1. Ca3TeSe2 (P-3m1, #164): HSE06 + spin-orbit coupling n_i(900 K) 2.1e+14 per cm³
2. MoW2S6 (P3m1, #156): HSE06 + spin-orbit coupling n_i(600 K) 1.4e+14 per cm³
3. As2Te2S (R-3m, #166): r2SCAN + spin-orbit coupling (remark: The undoped crystal's own electrons and holes change the coefficient by 10 μV/K or more up to 10¹⁸ per cm³ at 600 K and up to 10¹⁹ at 900 K, and the second set's often at heavier doping and lower temperature too. Those values hang on the gap, and on giving electrons and holes the same relaxation time. r2SCAN usually makes a gap too narrow. HSE06 gives these bands a gap of 0.81 eV) n_i(300 K) 1e+14 per cm³
4. SrBiS2F (P4/nmm): HSE06 + spin-orbit coupling n_i(300 K) 6.4e+13 per cm³
5. Bi4O4Se3 (Amm2): HSE06 + spin-orbit coupling n_i(300 K) 2.9e+13 per cm³
6. Sr2MgSbAs (Cmc21): HSE06 + spin-orbit coupling n_i(600 K) 8.8e+13 per cm³
7. LaSe2 (P21/c): HSE06 + spin-orbit coupling n_i(300 K) 5.1e+13 per cm³
8. Sr5Si2N6 (C2/c): r2SCAN + spin-orbit coupling n_i(900 K) 1.1e+15 per cm³
9. Sr3GaP3 (Cmce): HSE06 + spin-orbit coupling n_i(600 K) 9.1e+13 per cm³
10. YInSe2 (R-3m): HSE06 + spin-orbit coupling n_i(600 K) 9.7e+14 per cm³
11. BWO (Bi2WO6) (P42/mnm, #136): HSE06 + spin-orbit coupling n_i(900 K) 3e+14 per cm³
12. Ca3SrSi2 (Pmc21, #26): r2SCAN + spin-orbit coupling (remark: The undoped crystal's own electrons and holes change the coefficient by 10 μV/K or more up to 10¹⁸ per cm³ at 600 K and up to 10¹⁹ at 900 K, and the second set's often at heavier doping and lower temperature too. Those values, of which some even have their sign reversed, hang on the gap, and on giving electrons and holes the same relaxation time. r2SCAN usually makes a gap too narrow. HSE06 gives these bands a gap of 0.81 eV) n_i(300 K) 5.7e+13 per cm³